Calculated properties

Formula & Symmetry & Case & Theory & Surface energy [J m⁻²] & measured \\
\hline
alpha-cristobalite SiO2 & P41212 & (001) surface, 7.1 Å film & PET-OMat-S (machine-learned potential) & 1.9 & SiO2 (amorphous, fused silica): mean surface energy = 0.3 J/m² (approximate, solid-vapour) \\
MnP-type NiSi & - & (001) surface, film thickness 8.3 Å & DFT-PBEsol & 2.1 & - \\